the gas-phase reaction ZnCl(NEt2) → ZnCl + NEt2 was studied in a collision-limit estimate on PBE0-D3(BJ) (remark: not checked against measurements), where its log10 of an upper bound on the high-pressure rate constant in s⁻¹ (200 °C) equals -11.4, its log10 of an upper bound on the high-pressure rate constant in s⁻¹ (300 °C) equals -6.2 and its log10 of an upper bound on the high-pressure rate constant in s⁻¹ (400 °C) equals -2.5.
the reaction Si3H8* → SiH3SiH2* + SiH3* on Si-terminated C54-TiSi2(111) precovered with 10.3 Cl per nm² (1.36 nm² surface supercell) was studied in rev-vdW-DF2 (remark: the layer has a lower arrangement that the search missed; the saddle has no imaginary mode on a rigid slab; the surface itself rearranges; counts from the reactant's rearranged layer; the top may be too high, as its layer is in a higher form than the reactant's; may include a further rebuilding of the surface), where its Si-Si distance in the transition state (breaking bond) equals 2.80 Å, its net Bader charge on the adsorbate in the transition state equals 0.29 e and its zero-point correction to the forward barrier equals 0.03 eV.